DFT results

Crystal & System & Functional & Remark & Result \\
\hline
Si(111), with one H on each top Si atom & etch step (*Si)2SiF2 + HCl(g) → (*Si)SiClF2 + *SiH (HCl breaking the Si-Si back bond; once the site has reacted with 1 HF), 1.15 nm² cell & HSE06-D3(BJ)//r2SCAN+rVV10 & r2SCAN+rVV10 missed its lab check on barriers & activation energy E$_a$, referenced to the adsorbed state 1.56 eV; ΔE$_{TS}$ (relative to the separated reactants) 1.33 eV; energy barrier for the back reaction 1.95 eV \\
OH-terminated amorphous SiO$_2$ (4.1 OH nm⁻²) & etch step (*O)2SiCl2 + HF(g) → (*O)SiCl2F + *OH (HF breaking the Si-O back bond; once the site has reacted with 1 HCl), site: Si, initial bonds: O 1.60 Å, O 1.61 Å, Cl 2.02 Å, Cl 2.04 Å, bond broken: 1.61 Å, cell area: 1.45 nm² & rev-vdW-DF2//r2SCAN+rVV10 & r2SCAN+rVV10 missed its lab check on barriers; one patch of a glass that a learned potential made; one site of one small amorphous model; the surface is metastable, as it has a lower form & forward barrier from the adsorbed state 1.34 eV; ΔE$_{TS}$ vs. isolated reactants 0.70 eV; energy barrier for the reverse reaction 1.39 eV \\
2×1-reconstructed Si(001), otherwise Cl-terminated & reaction H* + H* → H2(g) (recombinative desorption) at the two atoms of one dimer (Ge-H and Ge-H), 2.36 nm² supercell & r2SCAN+rVV10 & this method missed its lab check on barriers & activation energy barrier (E$_a$) 2.27 eV; reverse reaction barrier relative to the adsorbed product state 0.81 eV \\
otherwise H-covered Ge(110) & reaction SiH3Cl(g) → SiH2Cl* + H* (dissociative adsorption) at two bonded surface atoms (bare Ge and bare Ge), 1.36 nm² cell & rev-vdW-DF2//r2SCAN+rVV10 & r2SCAN+rVV10 missed its lab check on barriers & E$_a$ (relative to the adsorbed state) 0.75 eV; energy of the transition state above the separated reactants 0.46 eV; activation energy for the back reaction 1.72 eV; overall activation energy, largest rise from any state to a later one 0.75 eV \\
amorphous MoO3 with 4.1 OH per nm² (a model of molybdenum's native oxide) & reaction Ru(EtCp)(NC4H4) → C11H12NRu* + H* (by C-H scission; Ru(EtCp)(NC4H4) = (ethylcyclopentadienyl)(pyrrolyl)ruthenium), 1.46 nm² cell & rev-vdW-DF2//r2SCAN+rVV10 & r2SCAN+rVV10 missed its lab check on barriers; from a constrained structure, not a true saddle; its electronic state is in doubt; one patch of a glass that a learned potential made & activation energy E$_a$ referenced to the adsorbed state 2.78 eV; saddle-point energy relative to the isolated reactants 1.47 eV \\
β-phase Si$_3$N$_4$(0001) with surface group densities of 6.0 nm⁻² (NH$_2$) and 6.0 nm⁻² (NH) & reaction N-AlMe2* + NH3 → N-AlMe(NH2)* + CH4 (co-reactant's ligand exchange; following N-H* + AlMe3 → N-AlMe2* + CH4; the grafted Al is bonded to one N and two NH2 of the surface), 1.50 nm² supercell & rev-vdW-DF2//r2SCAN+rVV10 & r2SCAN+rVV10 missed its lab check on barriers & E$_a$ (relative to the adsorbed state) 1.60 eV; energy of the transition state above the separated reactants 1.23 eV; reverse reaction barrier relative to the adsorbed product state 2.23 eV \\
hydroxylated monoclinic ZrO$_2$ ($\bar{1}$11) surface with a bridging OH density of 4.5 nm⁻² & reaction C6H6N* + H* → aniline at a full inhibitor layer of aniline (bound by aniline + OH* → C6H6N* + H2O; 2.3 per nm²), surface cell area 1.33 nm² & ωB97M-V//r2SCAN+rVV10 & r2SCAN+rVV10 missed its lab check on layers' densities and losses & kinetic barrier 0.44 eV; ΔE$_{rxn}$ to the adsorbed products -0.10 eV; overall reaction energy to the desorbed, non-interacting products 1.77 eV; desorption energy of the gaseous by-product 1.87 eV \\
fluorinated monoclinic HfO2(-111), with 18.3 F per nm² & ligand transfer F* + Hhfac → hfac* + HF, which hands hfac to a top Hf atom (originally bonded to 5 F and 3 O), 1.31 nm² cell & rev-vdW-DF2//r2SCAN+rVV10 & r2SCAN+rVV10 missed its lab check on barriers; the barrier may be largely the molecule's release from another site; the starting site has a lower form; the surface is metastable, as it has a lower form & activation energy E$_a$, referenced to the adsorbed state 1.17 eV; ΔE$_{TS}$ (relative to the separated reactants) 0.61 eV; backward barrier from an intermediate 1.03 eV \\
amorphous MgSiO3 & reaction Si-O + H2O → Si-OH + H-O of one molecule with one Si-O bond, at the bond with the lowest transition state found & rev-vdW-DF2 on r2SCAN+rVV10 geometries & barely checked against measurements; a learned potential made the glass; probably about 0.2 eV too low, to judge by coupled cluster on molecules; the search is unsure in glasses with a metal; the attacked bond doesn't fully break; includes the molecule's move from another atom, where it may react more easily & activation energy E$_a$ from the lowest-energy pre-reaction state at the bond 0.50 eV \\
Cu(111) (clean surface) & reaction SiMe3Cl → SiMe3* + Cl* (SiMe3Cl = chlorotrimethylsilane), surface cell area 0.88 nm² & rev-vdW-DF2//r2SCAN+rVV10 & r2SCAN+rVV10 missed its lab check on barriers & activation energy E$_a$ referenced to the adsorbed state 1.01 eV; saddle-point energy relative to the isolated reactants 0.59 eV \\
amorphous Al$_2$O$_3$ surface with an OH density of 7.2 nm⁻² & reaction OH* + iPrOH → OiPr* + H2O (iPrOH = isopropanol), surface cell area 1.11 nm² & HSE06-D3(BJ)//r2SCAN+rVV10 & r2SCAN+rVV10 missed its lab check on barriers; one patch of a glass that a learned potential made; the slab has a lower form & activation energy E$_a$ referenced to the adsorbed state 1.02 eV; saddle-point energy relative to the isolated reactants -0.17 eV \\
clean (0001) surface of Ti & reaction MoO2Cl2 → MoO2Cl* + Cl* (dissociative adsorption), 1.19 nm² supercell & rev-vdW-DF2//r2SCAN+rVV10 & r2SCAN+rVV10 missed its lab check on barriers; a higher saddle may lie on the way; a lower path may exist; its electronic state is in doubt; other bonds change too; r2SCAN+rVV10's magnetism here may be an artefact; the saddle covers only a later part of the step & barrier height with respect to the start of the path 0.07 eV; energy of the transition state above the separated reactants -9.25 eV; activation energy for the back reaction 0.23 eV \\